DFT results

Calculations on the (100) monoclinic InF2 surface (C2/c, #15) (terminated by a half layer of In over F, from the bulk band edges) with HSE06 hybrid DFT yield an electron affinity (EA) of 3.28 eV.

Calculations on the (10-1) surface of TeO2 (P-1) (ending in O over Te, from the bulk band edges) with HSE06 hybrid DFT yield an electron affinity (EA) of 2.73 eV.

Calculations on the (001) monoclinic TeSeO surface (P21/m, #11) (terminated by Se over Te, from the bulk band edges) with HSE06 hybrid DFT yield an electron affinity (EA) of 4.33 eV.

With r2SCAN+U, we obtain for the (101) tetragonal Ti2VO6 surface (P42/mnm, #136) (terminated by O over Ti, O, O and Ti, from the bulk band edges) an electron affinity (EA) of 5.48 eV.

With r2SCAN meta-GGA, we obtain for the (100) orthorhombic SrLa3MgAlO8 surface (Amm2, #38) (terminated by a half layer of O over SrLaAlO2, from the bulk band edges) an electron affinity (EA) of 2.59 eV.

With r2SCAN+U, we obtain for the (102) tetragonal BaYFe2O5 surface (P4/mmm, #123) (terminated by a half layer of O over O and O, from the bulk band edges) an electron affinity (EA) of 3.09 eV.

With HSE06 hybrid DFT, we obtain for the (011) orthorhombic divanadium trioxide surface (Iba2, #45) (terminated by O over VO, O and 2 V, from the bulk band edges) an electron affinity (EA) of 2.73 eV.

With r2SCAN meta-GGA, we obtain for the (100) orthorhombic barium metatitanate surface (Amm2, #38) (terminated by TiO2 over BaO, from the bulk band edges) an electron affinity (EA) of 4.07 eV. When BaTiO3 (P4mm) is measured, the electron affinity is 3.82 eV.

Calculations on the (210) surface of KNOF2 (Pnma) (ending in F over N, from the bulk band edges) with HSE06 hybrid DFT yield an electron affinity (EA) of 3.16 eV.

With r2SCAN meta-GGA, we obtain for the (111) cubic Ti6Ga2O surface (Fm-3m, #225) (terminated by Ti3Ga over Ti3Ga, from the bulk band edges) an electron affinity (EA) of 4.34 eV.

With r2SCAN meta-GGA, we obtain for the (011) orthorhombic SrRh2O4 surface (Pmmn, #59) (terminated by a half layer of Rh over 2 O and Sr, from the bulk band edges) an electron affinity (EA) of 2.86 eV.

Calculations on the (010) orthorhombic AgPS surface (Pnma, #62) (terminated by AgPS over AgPS, from the bulk band edges) with HSE06 hybrid DFT yield an electron affinity (EA) of 4.57 eV.

With HSE06 hybrid DFT, we obtain for the (21-30) surface of Cs2NaC6N9 (P63/m) (ending in 0.5 N (out of NaN) over C, 2 N (out of CN2), C, half a plane of N, Cs, C (out of CN2), N, NaN0.5 (out of NaN) and N, from the bulk band edges) an electron affinity (EA) of 1.43 eV.

With HSE06 hybrid DFT, we obtain for the (102) tetragonal Ru2Ge3 surface (terminated by a half layer of Ge over Ge and Ge, from the bulk band edges) an electron affinity (EA) of 3.50 eV.

With r2SCAN meta-GGA, we obtain for the (110) triclinic Sr2CrN3 surface (P-1, #2) (terminated by Sr over 2 N, from the bulk band edges) (remark: The ionisation energy lies outside the usual range, so it may be wrong) an electron affinity (EA) of 0.50 eV.

With r2SCAN meta-GGA, we obtain for the (010) surface of Ba5Bi2O10 (Cc) (ending in Ba2O2 over O, from the bulk band edges) an electron affinity (EA) of 2.36 eV.

Calculations on the (10-14) rhombohedral CaFe2Sb2(PO4)6 surface (R-3, #148) (terminated by a half layer of O over 2 O and FeSb, from the bulk band edges) with HSE06 hybrid DFT yield an electron affinity (EA) of 4.36 eV.

Calculations on the (210) cubic PMW surface (terminated by a half layer of Pb2O2 over MgWO4, from the bulk band edges) with HSE06 hybrid DFT yield an electron affinity (EA) of 3.01 eV.

With r2SCAN+U, we obtain for the (100) cubic NiHfF6 surface (Fm-3m, #225) (terminated by a half layer of F over NiHfF4, from the bulk band edges) an electron affinity (EA) of 3.79 eV.

Calculations on the (101) triclinic Na3MgHP2O8 surface (P-1, #2) (terminated by a half layer of NaH over NaO, from the bulk band edges) with HSE06 hybrid DFT yield an electron affinity (EA) of -0.19 eV.

With HSE06 hybrid DFT, we obtain for the (103) surface of Sr8Bi4OF2 (I4/mmm) (ending in half a plane of SrO over Sr, from the bulk band edges) an electron affinity (EA) of 1.00 eV.

Calculations on the (010) surface of Rb2TeSe2 (Cmc21) (ending in Te over 2 Se, from the bulk band edges) with r2SCAN+rVV10 yield an electron affinity (EA) of 3.58 eV.

Calculations on the (001) triclinic Sr5Mo2N7 surface (P-1, #2) (terminated by Mo over N, from the bulk band edges) with HSE06 hybrid DFT yield an electron affinity (EA) of 1.91 eV.

Calculations on a (010)-oriented surface of serrabrancaite (MnPO4·H2O) (terminated by 2 O over 2 H and P, from the bulk band edges) with HSE06 hybrid DFT yield an electron affinity (EA) of 5.29 eV.

Calculations on the (10-1) surface of Ni3Sn(PO4)4 (Pm) (ending in half a plane of O over NiO, from the bulk band edges) with r2SCAN meta-GGA yield an electron affinity (EA) of 6.95 eV.

With HSE06 hybrid DFT, we obtain for the (001) orthorhombic Y3VO7 surface (C2221, #20) (terminated by O over O and YV, from the bulk band edges) an electron affinity (EA) of 4.22 eV.

Calculations on the (001) triclinic Li6Nb2O7 surface (P-1, #2) (terminated by Li over O, from the bulk band edges) with HSE06 hybrid DFT (remark: The ionisation energy lies outside the usual range, so it may be wrong) yield an electron affinity (EA) of 0.93 eV.

With HSE06 hybrid DFT, we obtain for the (001) monoclinic LaV3O9 surface (P21/m, #11) (terminated by 2 O over VO, from the bulk band edges) an electron affinity (EA) of 4.47 eV.

Calculations on the (110) pyrochlore yttrium dititanate surface (Fd-3m, #227) (terminated by a half layer of YTi over 2 O, from the bulk band edges) with HSE06 hybrid DFT yield an electron affinity (EA) of 2.53 eV.

Calculations on the (11-1) monoclinic KOH·4H2O surface (P21/c, #14) (terminated by a half layer of O2H2 over 2 H, from the bulk band edges) with HSE06 hybrid DFT yield an electron affinity (EA) of 0.50 eV.

Calculations on the (11-20) trigonal CaTiTeO6 surface (P312, #149) (terminated by 2 O over O, from the bulk band edges) with r2SCAN meta-GGA yield an electron affinity (EA) of 4.88 eV.

Calculations on the (10-17) rhombohedral GeAs2Se4 surface (R-3m, #166) (terminated by a half layer of GeAs2Se2 over Se, from the bulk band edges) with HSE06 hybrid DFT yield an electron affinity (EA) of 4.25 eV.